crystal  system  method  remark  ΔEr for forming the adsorbed products from the non-interacting reactants [eV]
bare (110) face of tungsten  reaction SiH2I2 → SiH2I* + I* at a full inhibitor layer of butanethiol (bound by BuSH → C4H9S* + ½ H2; 6.1 per nm²), less one molecule per cell,, 1.48 nm² supercell  rev-vdW-DF2//r²SCAN+rVV10  not checked against measurements; a product has no bond to the surface, and might desorb; other bonds change too; the inhibitors move aside, over an unknown barrier; the reference layer relaxed to a lower form  -2.42
a-HfO2 with a surface OH coverage of 6.7 per nm²  reaction [CH3S]* + HfCl4 → Cl* + [CH3S]HfCl3 at a full inhibitor layer of methanethiol (bound by MeSH + OH* → CH3S* + H2O; 3.3 per nm²), less one molecule per cell,, 1.19 nm² supercell  HSE06-D3(BJ)//r²SCAN+rVV10  not checked against measurements; in the adsorbed product the ligand only bridges to the surface; one patch of a glass that a learned potential made  -1.69
Mo native oxide, modeled as a-MoO3 with 4.1 OH/nm²  reaction O-H* + Ru(tmm)(CO)3 → O-Ru(CO)3(tmm·H)* (Ru(tmm)(CO)3 = tricarbonyl(trimethylenemethane)ruthenium) at a full inhibitor layer of bis(dimethylamino)dimethylsilane (bound by SiMe2(NMe2)2 + H* → SiC4H12N* + C2H7N; 2.0 per nm²), less one molecule per cell,, 1.46 nm² supercell  optB88-vdW//r²SCAN+rVV10  not checked against measurements; one patch of a glass that a learned potential made  -1.58
bare (0001) face of ruthenium  reaction NiCp2 → C10H9Ni* + H* (by C-H scission; NiCp2 = bis(cyclopentadienyl)nickel) at a full inhibitor layer of (dimethylamino)trimethylsilane (bound by SiMe3(NMe2) → SiC5H14N* + ½ H2; 1.9 per nm²), 1.57 nm² supercell  rev-vdW-DF2//r²SCAN+rVV10  not checked against measurements; the inhibitors move aside, over an unknown barrier  -0.85